formula  system  method  remark  result
otherwise H-passivated Si(110) surface  reaction GeH3C4H9(g) → GeH2C4H9* + H* (dissociative adsorption) at two bonded surface atoms (bare Si and bare Si), A = 1.25 nm² per surface cell  RPBE//r2SCAN+rVV10  not checked against measurements  adsorption energy before reaction (negative if bound) 0.20 eV; reaction energy (from the separated reactants to the product, at the best site found) -1.64 eV
α-cristobalite SiO2(101) surface with a single-silanol density of 4.9 nm⁻²  reaction O-H* + PO(OMe)3 → O-PO(OMe)2* + MeOH (first ligand exchange), A = 1.63 nm² per surface cell  rev-vdW-DF2//r2SCAN+rVV10  not checked against measurements  adsorption energy before reaction (negative if bound) -1.07 eV; reaction energy (from the separated reactants to the separated products) -0.55 eV; reaction energy (from the separated reactants to the separated products, at the best site found) -0.63 eV; reaction energy (from the separated reactants to the adsorbed products, before desorption) -0.92 eV; desorption energy of the gaseous product 0.37 eV